First-principles data

Zn5HgS4Se2 (space group Cm) / PBE / volume per atom 23 Å^3/atom
ordered Cd$_{0.75}$Hg$_{0.25}$Te (space group P$\bar{4}$3m) / PBEsol / Hill-averaged shear modulus G$_{H}$ 13.86 GPa / Young's modulus (Voigt–Reuss–Hill average) 37.42 GPa / energy of mixing ΔE$_{mix}$ (reference states: CdTe and HgTe, both in space group F$\bar{4}$3m) 3.374 meV atom⁻¹ / ν (Hill average) 0.350 / aggregate compressional wave velocity V$_{P}$ 3.076 km s⁻¹ / transverse acoustic velocity v$_{T}$ in polycrystalline form 1.478 km s⁻¹
CuAu-I ordered In$_{0.5}$Ga$_{0.5}$As (space group P$\bar{4}$m2), neutral gallium vacancy (V$_{Ga}$), 32-atom supercell / r2SCAN / average outward displacement of the defect's nearest neighbors -0.178 Å / maximum host-atom displacement Δr$_{max}$ 0.211 Å
Al$_{3}$Ga$_{5}$N$_{3}$As$_{5}$ (space group P3m1) / LDA / volume per atom 18 Å^3/atom
Al$_{3}$PAs$_{2}$ (space group P3m1) / r2SCAN / unit-cell parameter a 3.967 Å / cell length c 9.718 Å
AlInPAs (space group Pm), substitutional germanium impurity at the arsenic site (Ge$_{As}$) (site 2 of 3), 1 of 6 replaced / LDA (remark: doubtful: it includes the strain energy of another functional's geometry) / substitution energy E$_{sub}$ 1.6 eV
Bi$_{2}$Sb$_{2}$SeTe$_{5}$ (space group Pm), two-dimensional (2D) nanosheet, 1-layer slab / PET-OMat-S+D3(BJ) (machine-learned potential) / ΔH$_{f}$ -0.1 eV per atom
ordered RuGe$_{0.5}$Si$_{0.5}$ (space group P4/mmm) / r2SCAN / unit-cell parameter a 2.959 Å / cell length c 5.953 Å
C54 titanium disilicide (space group Fddd), (100) slab, 3.6 Å thick film / PBEsol / workfunction 4.0 eV [experiment: TiSi2 (Fddd): work function = 4 eV]
antimonselite (antimony triselenide) / SevenNet-0+D3(BJ) (machine-learned potential) / ΔH$_{f}$ -0.3 eV per atom [experiment: formation enthalpy = -128.7 kJ/mol (298.15 K, weighted average of two determinations, calorimetry)]
CdZnTe2, (110) film, about 9 Å thick, with Se for the outermost Te / revPBE / ionisation energy 5.4 eV
ZnMnS$_{2}$ (space group Cm), substitutional aluminum impurity at the zinc site (Al$_{Zn}$), 1 of 8 replaced / PBE (remark: doubtful) / total spin magnetic moment of the cell 0.129 Bohr magnetons / maximum local spin moment 3.824 Bohr magnetons
TiWTa$_{2}$Si$_{4}$ (space group Pmm2), neutral tantalum-on-titanium antisite defect (Ta$_{Ti}$), 32-atom supercell, elemental reference states / r2SCAN / formation enthalpy 0.5 eV
Pb$_{2}$Cs$_{2}$Br$_{3}$Cl$_{3}$ (space group Fmmm) / r2SCAN / hole effective mass m$_{h}$* harmonically averaged over directions 0.197 m0
ordered CdSe$_{0.2}$Te$_{0.8}$ (space group R3m) / bond-order (force field) (remark: without LO-TO splitting) / highest optical phonon frequency at Γ 208 cm^-1
t-hafnia, (100) slab, 8.9 Å thick film / r2SCAN (remark: doubtful) / shortest nearest-neighbor distance 1.993 Å
Sn$_{2}$GeSeTe$_{2}$ (space group P3m1), neutral germanium vacancy (V$_{Ge}$), 24-atom supercell, elemental reference states / PET-MAD-S 1.6 (machine-learned potential) / formation enthalpy 0.0 eV
WSeS (space group P-6m2), Cl substituting for Se (site 1 of 2), 25% Cl / LDA (remark: doubtful) / total spin magnetic moment of the cell 0.000 Bohr magnetons / maximum local spin moment 0.000 Bohr magnetons
ordered MgS$_{0.5}$Se$_{0.5}$ (space group R3m), (11$\bar{2}$0) slab, 6.2 Å thick film / r2SCAN / ionisation energy 6.2 eV
Hf$_{4}$N$_{3}$ (space group I4/mmm), (100) slab, 6.7 Å thick film / PBEsol / surface formation energy 1.8 J m⁻²
Ag$_{3}$LiCl$_{4}$ (space group C2/m), (100) slab, 19.1 Å thick film / HSE06@PBE / ionisation energy 7.2 eV
AuCoSi$_{4}$ (space group C2/m), neutral gold vacancy (V$_{Au}$), (10$\bar{1}$0) biaxial strain ε = -0.8% (indexed on the ordered crystal's axes), 24 atoms per cell, elemental reference states / PBE / formation enthalpy 0.6 eV
CoCs$_{3}$F$_{6}$ (space group Fm$\bar{3}$m) / PBEsol (remark: not the ground state) / maximum local spin moment 3.174 Bohr magnetons
CrB-type nickel monoboride, (001) slab, 5.9 Å thick film / r2SCAN (remark: doubtful: it includes the strain energy of another functional's geometry) / surface formation energy 2.7 J m⁻²